Simulation summary

bare RuAl(110), surface Ru atom (bonded to H, 6 Al and 4 Ru, and to Si of the adsorbate; 0.1 Å above the adsorbate-free surface's top heavy atom; one of 2 alike) beside reacted SiH3(NMe2) (split into C2H7NSi (on Al and Ru) and 2 × H (on Ru)), coverage 1.00 per nm² by RPBE ΔSCF on r2SCAN+rVV10 geometries (remark: its lab check passed, but had no case like this; its calibration, in a metal, may not carry over; other products may be lower) → binding energy of the Ru 3d5/2 photoemission line (zero at the Fermi level, calibrated using one measured line) 278.97 eV
a C dangling bond (backed by three Si) near the interface of SiO2 on the polar faces of 4H-SiC (model 4), 0.8 Å into the 4H-SiC from interface 2, the C face, (000-1), of 4H-SiC against SiO2, total charge 0, reaction: C• + H2 → C-H + H by DFT (r2SCAN) (remark: one path at one site in one model; the reactants have a lower arrangement; the products have a lower arrangement; the same calculation in HSE06 missed its lab check) → reaction energy -0.33 eV
InGaZnO₄ (space group R3m) doped with 1.4×10²¹ cm⁻³ Hf on 11.1% of the Ga sites, Ga/Zn layer-ordered crystal, periodic neutral dopants, pristine r2SCAN cell, no SOC by HSE06 on r2SCAN geometries (remark: not checked against measurements) → carrier group velocity at the Fermi surface divided by that of the pristine host band, corrected for the array's zone folding 1.01, unfolded spectral weight at the Fermi level 98 %, Hf character of the band at the Fermi surface 1.1 %, projected weight of the undoped band on the atom to be replaced, at the Fermi surface 1.8 %
Al(CH₃)I* dissociation to AlI* + CH₃* on Al₃Ti(110)-Al by harmonic transition-state theory on rev-vdW-DF2 (remark: this method missed its lab check on barriers) → log10 kf(200 °C) in s⁻¹ 7.6, log10 kf(300 °C) in s⁻¹ 8.4, log10 kf(400 °C) in s⁻¹ 9.0, log10 of the reverse rate coefficient in s⁻¹ per surface site at 300 °C, for unit coverages of the reacting species 12.3
N on O's site in a stack of amorphous HfO2 and amorphous SiO2 between TiN(001) electrodes with 1.7 more O per nm², 2.0 Å from the outer electrode plane, interface 1 (a-HfO₂), nearest neighbours 2 Hf + 1 Ti, 8.6×10¹³ per cm² by hybrid DFT (HSE06) (remark: one site in one model; not checked against measurements) → formation energy at the metal gate Fermi level, chemical potentials from N₂ and O₂ molecules 3.33 eV
Al on an interfacial Si site (coincidence interface, Si-terminated CoSi₂(111) / Ti(0001)), 0.86 nm² of interface per solute atom, supercell with 7:12 surface cells, rotation angle 10.9°, in-plane strains in Ti of -2.2% and -2.2% by DFT (r2SCAN) (remark: not checked against measurements; an idealized interface, with no sites tried inside the Ti; the partner has distorted; the host has moments that may be an artifact; the interface was relaxed in a higher electronic state) → solute segregation energy to the energetically preferred site from a substitutional site in bulk CoSi₂ (negative if bound) -0.36 eV
gas-phase dissociation CuCl(thf) → Cu(thf) + Cl, thf: tetrahydrofuran by r2SCAN-D4//ωB97X-D3(BJ) (remark: not checked against measurements) → energy required to break the bond at T = 0 K 4.93 eV
asymmetric 61.9° grain boundary (1 -5 5)/(-7 -1 1) (Σ17) in L12 Al3Sc by r2SCAN + Landauer transport (remark: this method missed its lab check on pure metals' clean boundaries; may depend on the cell's size; a form of nearly equal energy has another resistance) → area-specific resistance 1.77 fΩ m², average reflection probability R for electrons incident from the (1 5̄ 5) grain 49.8 %, average reflection probability R for electrons incident from the (7̄ 1̄ 1) grain 50.6 %, ballistic Landauer conductance per unit area 0.2843 ×10¹⁵ S/m²
amorphous SiO2 with 4.1 OH per nm², reaction O-H* + HfCpCl3 → O-Hf(C5H5)Cl2* + HCl (HfCpCl3 = trichloro(cyclopentadienyl)hafnium) at a full inhibitor layer of bis(dimethylamino)dimethylsilane (bound by SiMe2(NMe2)2 + H* → SiC4H12N* + C2H7N; 2.1 per nm²), less one molecule per cell,, 1.45 nm² cell, gas at 10 Pa by transition-state theory on optB88-vdW//r2SCAN+rVV10 (remark: not checked against measurements; one patch of a glass that a learned potential made; the reference layer relaxed to a lower form; the slab has a lower form; with estimated vibrations) → kB T² d ln k/dT for the reaction from the adsorbed state at 250 °C 0.58 eV, log10 of the rate constant from the adsorbed state in s⁻¹ at 250 °C 7.0, log10 of the reverse rate constant in s⁻¹ at 250 °C 8.3, Arrhenius activation energy for desorption of the gaseous product at 250 °C 0.29 eV, decadic logarithm of the rate constant for release of the gaseous product from the surface in s⁻¹ at 250 °C 11.7, log10 of the reaction probability per impingement at T = 250 °C -2.7
first transition state in the aqueous cleavage of the Si-O bond of Si(CH3)3-OSiH3 (a cluster model of a low-k organosilicate) by H2O2 (keeping its O-O bond), 3 further explicit waters, etchant at 1 mol/L, associative path; at this point: Si-O forms and 2 H transfers by B3LYP-D4/C-PCM → distance between the central Si and the leaving O 1.859 Å, magnitude of the unstable-mode frequency 141 cm^-1, Si-O distance (forming bond) 1.991 Å, attack angle relative to the bond to the leaving group 169 °
4H-silicon carbide [#186], B dopant on a C site paired with an O dopant on a C site, 4H polytype, charge 0, spin 1/2, on the hexagonal site of C and the quasi-cubic site of C, about Cs symmetry, nucleus: O with 3 Si at 1.81 to 1.88 Å, part of the defect, 2.63 Å from the atom with the most spin by hybrid DFT (HSE06) → smallest-magnitude principal value of the ¹⁷O hyperfine tensor -159 MHz, ¹⁷O HFC principal value Aii (second largest in magnitude) -159 MHz, largest-magnitude principal value of the ¹⁷O hyperfine tensor -189 MHz, core contribution to the ¹⁷O Fermi contact term 5.24 MHz
In₂O₃ (amorphous), O atom (bonded to 4 In; 3.12 Å from the defect) at interstitial H (charge +1; as a hydroxyl; nearest metals In at 2.6 Å, In at 2.6 Å, In at 2.6 Å, In at 3.1 Å and In at 3.5 Å) by DFT (r2SCAN) (remark: such values missed their lab check; a learned potential made the glass) → ¹⁷O NMR quadrupolar coupling parameter C_Q 2.75 MHz, η (EFG) 0.72
clean W(110), reaction [C5H4N]* + Ru(EtCp)2 → EtCp* + [C5H4N]Ru(EtCp)* (Ru(EtCp)2 = bis(ethylcyclopentadienyl)ruthenium) at a full inhibitor layer of pyridine (bound by pyridine → C5H4N* + ½ H2; 4.7 per nm²), less one molecule per cell,, simulation cell cross-section 1.48 nm² by r2SCAN+rVV10 (remark: not checked against measurements; from a constrained structure, not a true saddle) → transition-state energy relative to the separated reactants 2.30 eV, barrier height measured from the adsorbed state 3.60 eV
gas-phase reaction SnBr2 → SnBr + Br by a collision-limit estimate on ωB97M(2)//PBE0-D3(BJ) (remark: not checked against measurements; spin-orbit coupling is treated only roughly) → log₁₀ of the upper-bound high-pressure-limit rate coefficient in s⁻¹ at 200 °C -19.9, log₁₀ of the upper-bound high-pressure-limit rate coefficient in s⁻¹ at 300 °C -13.7, log₁₀ of the upper-bound high-pressure-limit rate coefficient in s⁻¹ at 400 °C -9.3
amorphous phase of Al₂O₃, reaction Al-O + H2S → Al-SH + H-O of one molecule with one Al-O bond, single representative site, initially r(Al–O) = 1.75 Å, 4 O on the attacked Al, 3 Al on the leaving O, angles to the bond 123°/132°, final state (FS) by r2SCAN+rVV10 (remark: a learned potential made the glass; other bonds change too; the attacked bond doesn't fully break) → Bader charge on Al at the site of attack 2.48 e, net atomic charge of the leaving O from Bader analysis -1.50 e, Bader charge q of the S from the incoming molecule -0.73 e, partial charge (Bader) on the transferred H 0.62 e
hexagonal wurtzite Al₀.₈₃Sc₀.₁₇N with compensating cation and N vacancies at sublattice site fractions of 2.08% and 2.08% respectively, σ = 0, monodomain, single SQS configuration, Al₃₉Sc₈N₄₇ by r2SCAN+rVV10 → piezoelectric charge constant d33 12.3 pm/V, piezoelectric charge constant d31 -4.3 pm/V, piezoelectric charge constant d15 -2.7 pm/V, d33,f of a substrate-clamped film along the c axis 8.36 pm/V
a single Ir adatom on Rh(111) under 1.5% of biaxial compression by r2SCAN+rVV10 (remark: this method missed its lab check on metal adatoms; functionals disagree on its spin; the slab's magnetism may be an artefact) → adatom binding energy relative to the free atom (negative = bound) -5.073 eV
Bi atom inserted into amorphous SiO₂, q = -1, average of the lowest-energy sites of the cells by DFT (r2SCAN) (remark: this method missed its lab check; a learned potential made the glass) → nearest-neighbour distance from Bi 2.47 Å
the aqueous cleavage of the Si-N bond of SiF3-NH2 (a cluster model of silicon nitride) by F⁻, 3 further explicit waters, etchant at 1 mol/L, associative path by DLPNO-CCSD(T)/CBS//B3LYP-D4 plus ωB97M-V/SMD solvation (remark: this method missed its lab check) → free energy of the pre-reaction complex with respect to the isolated reactants at 25 °C 41.8 kJ mol⁻¹, free-energy difference at 25 °C (first intermediate, an adduct, minus separated reactants) -25.9 kJ mol⁻¹, ΔG‡(TS2) with respect to the separated reactants for Si–O bond formation at 25 °C 16.0 kJ mol⁻¹, Gibbs free energy change from the separated reactants to the second intermediate, an adduct, at 25 °C 18.8 kJ mol⁻¹, G(INT3, adduct) − G(separated reactants) at 25 °C -68.9 kJ mol⁻¹, ΔG_TS4 relative to the sum of the isolated reactants (Si-N scission, T = 25 °C) -35.1 kJ mol⁻¹
bare TiN (100) substrate, surface N atom (bonded to 5 Ti, and to Hf of the adsorbate; 0.1 Å above the adsorbate-free surface's top heavy atom) beside intact adsorbed Hf(NMe2)4, 0.86 nm⁻² coverage by RPBE ΔSCF on r2SCAN+rVV10 geometries (remark: its lab check passed, but had no case like this) → binding energy of the N 1s photoemission line (zero at the Fermi level, calibrated using one measured line) 397.20 eV, N 1s relative binding energy (substrate line set to zero) -0.02 eV
Si–C bond cleavage in the SiC or SiCO cluster model Si(OH)F₂-CH₂SiH₃ by HF₂⁻ in aqueous solution, associative attack at 1 molar etchant, with 3 more water molecules included explicitly by ωB97M-V/SMD//B3LYP-D4 (remark: this method missed its lab check; B3LYP-D4 and ωB97M-V disagree, so the saddle may be misplaced) → ΔE‡_elec(gas) contribution to ΔG‡ (25 °C) 20.9 kJ mol⁻¹, continuum solvation contribution to the Gibbs energy of activation at 25 °C 23.4 kJ mol⁻¹, contribution of the zero-point energy change to the free energy of activation at 25 °C 6.1 kJ mol⁻¹, thermal enthalpy contribution to ΔG‡ at 25 °C -0.8 kJ mol⁻¹, entropic contribution (−TΔS‡) to the Gibbs free energy of activation at 25 °C 57.4 kJ mol⁻¹
SiFI₃* → SiFI₂* + I* on the Si-terminated tetragonal MoSi₂(112) surface by harmonic transition-state theory on r2SCAN+rVV10//rev-vdW-DF2 (remark: the same calculation in rev-vdW-DF2 missed its lab check on barriers) → log10 of the reverse rate coefficient in s⁻¹ per surface site at 300 °C, for unit coverages of the reacting species 6.7, log10 of the reactive sticking coefficient at 300 °C 0.0
gas-phase ion-pair formation e⁻ + Ni(CO)3(py) → Ni(CO)3⁻ + pyridine⁺ + e⁻, py: pyridine by B2GP-PLYP-D3(BJ)//ωB97X-D3(BJ) (remark: not checked against measurements; the double hybrid and the other functionals disagree; spin-contaminated) → 0 K thermochemical threshold energy 9.51 eV
rock salt GaN with Be on 4.17% of the cation sites and O on 4.17% of the anion sites, stress-free, one quasi-random Ga46Be2N46O2 cell by r2SCAN+rVV10 → effective CN of Ga 5.9, average first-shell bond length of Ga 2.099 Å, effective CN of Be 3.0, average first-shell bond length of Be 1.719 Å, effective CN of N 5.7, average first-shell bond length of N 2.079 Å